compound; symmetry; case; theory; remark; largest local spin magnetic moment μ_spin [μB]
monoclinic Rb4K2Fe2O5; Cm, no. 8; -; r2SCAN; -; 3.253
tetragonal Rb2MnCl5Br; I4mm, no. 107; -; vdW-DF2; -; 2.953
hexagonal PuCl3; P63/m, no. 176; (0001) slab, d_slab = 6.2 Å; r2SCAN; -; 5.110
orthorhombic CsUAuSe3; Cmcm, no. 63; (110) slab, d_slab = 8.0 Å; r2SCAN; -; 2.147
perovskite InCrO3; -; (001) slab, d_slab = 5.2 Å; PBEsol; not the ground state; 2.291
orthorhombic VBiO3; Pnma, no. 62; -; HSE06; -; 1.659
monoclinic NaLiMnI2Br2; C2, no. 5; -; TASK; -; 4.572
beta-RbCrCl3; C2/m; -; HSE06; not the ground state; 3.613
rhombohedral KGdS2; R-3m, no. 166; (11-20) slab, d_slab = 6.1 Å; r2SCAN; -; 7.004
Rb2MnI6; Fm-3m; (111) surface, 19.2 Å film; r2SCAN; -; 3.654
tetragonal NiBi2O6; P42/mnm, no. 136; (001) slab, d_slab = 19.5 Å; HSE06; doubtful; 1.658
triclinic K2MnHgCl6; P-1, no. 2; (110) slab, d_slab = 14.4 Å; r2SCAN; not the ground state; 4.401
orthorhombic In2VO5; Cmcm, no. 63; (010) slab, d_slab = 10.7 Å; HISS; -; 1.331
trigonal TlCrVI6; P312, no. 149; -; HISS; -; 3.340
K2NiF4-type Ca2SiO4; I4/mmm; Ta substituting for Ca, 1 in 10; HSE06; doubtful: two programs disagree under PBEsol; 1.444
tetragonal Fr2MnCl4; I4/mmm, no. 139; -; r²SCAN+rVV10; -; 4.549
monoclinic GdBiO3; Cm, no. 8; -; HSE06; -; 6.842